Computed values

1. gaseous Se(NH2)(OiPr), name: amido(isopropoxo)selenium: binary-encounter-Bethe (BEB) theory on G0W0 levels//ωB97X-D3(BJ) (remark: not checked against measurements) total electron-impact ionization cross section at 10 eV 0.295 Å², total electron-impact ionization cross section at 12 eV 1.03 Å², total electron-impact ionization cross section at 15 eV 2.82 Å², total electron-impact ionization cross section at 20 eV 6.61 Å², total electron-impact ionization cross section at 30 eV 12.1 Å², total electron-impact ionization cross section at 50 eV 16.6 Å²
2. gaseous SiH(NsBu2), name: (di-sec-butylamido)hydridosilicon: binary-encounter-Bethe (BEB) theory on G0W0 levels//ωB97X-D3(BJ) (remark: not checked against measurements) total electron-impact ionization cross section at 10 eV 0.627 Å², total electron-impact ionization cross section at 12 eV 1.62 Å², total electron-impact ionization cross section at 15 eV 4.71 Å², total electron-impact ionization cross section at 20 eV 11.5 Å², total electron-impact ionization cross section at 30 eV 21.2 Å², total electron-impact ionization cross section at 50 eV 28.6 Å²
3. gaseous In(NH2)3, name: triamidoindium: binary-encounter-Bethe (BEB) theory on G0W0 levels//ωB97X-D3(BJ) (remark: not checked against measurements) total electron-impact ionization cross section at 10 eV 0.228 Å², total electron-impact ionization cross section at 12 eV 1.00 Å², total electron-impact ionization cross section at 15 eV 2.49 Å², total electron-impact ionization cross section at 20 eV 5.14 Å², total electron-impact ionization cross section at 30 eV 8.88 Å², total electron-impact ionization cross section at 50 eV 12.3 Å²
4. gaseous Ni(PF3)3, name: tris(trifluorophosphine)nickel: binary-encounter-Bethe (BEB) theory on G0W0 levels//ωB97X-D3(BJ) (remark: not checked against measurements) total electron-impact ionization cross section at 10 eV 0.240 Å², total electron-impact ionization cross section at 12 eV 0.717 Å², total electron-impact ionization cross section at 15 eV 1.53 Å², total electron-impact ionization cross section at 20 eV 4.00 Å², total electron-impact ionization cross section at 30 eV 10.3 Å², total electron-impact ionization cross section at 50 eV 17.2 Å²
5. gaseous Ga(acac), name: (acetylacetonato)gallium: binary-encounter-Bethe (BEB) theory on G0W0 levels//ωB97X-D3(BJ) (remark: not checked against measurements) total electron-impact ionization cross section at 10 eV 0.429 Å², total electron-impact ionization cross section at 12 eV 1.28 Å², total electron-impact ionization cross section at 15 eV 2.96 Å², total electron-impact ionization cross section at 20 eV 6.85 Å², total electron-impact ionization cross section at 30 eV 12.6 Å², total electron-impact ionization cross section at 50 eV 17.5 Å²
6. gaseous Zr(vinyl)(OMe)3, name: trimethoxo(vinyl)zirconium: binary-encounter-Bethe (BEB) theory on Hartree-Fock orbitals with an ωB97M-V threshold (remark: not checked against measurements) total electron-impact ionization cross section at 10 eV 0.211 Å², total electron-impact ionization cross section at 12 eV 0.901 Å²
7. gaseous SeH(SiMe3), name: hydrido(trimethylsilyl)selenium: binary-encounter-Bethe (BEB) theory on G0W0 levels//ωB97X-D3(BJ) (remark: not checked against measurements) total electron-impact ionization cross section at 10 eV 0.289 Å², total electron-impact ionization cross section at 12 eV 1.18 Å², total electron-impact ionization cross section at 15 eV 3.31 Å², total electron-impact ionization cross section at 20 eV 7.81 Å², total electron-impact ionization cross section at 30 eV 13.7 Å², total electron-impact ionization cross section at 50 eV 17.7 Å²
8. gaseous InMe2(NCO), name: (isocyanato)dimethylindium: binary-encounter-Bethe (BEB) theory on G0W0 levels//ωB97X-D3(BJ) (remark: not checked against measurements) total electron-impact ionization cross section at 10 eV 0.0139 Å², total electron-impact ionization cross section at 12 eV 0.532 Å², total electron-impact ionization cross section at 15 eV 1.78 Å², total electron-impact ionization cross section at 20 eV 5.06 Å², total electron-impact ionization cross section at 30 eV 9.82 Å², total electron-impact ionization cross section at 50 eV 14.1 Å²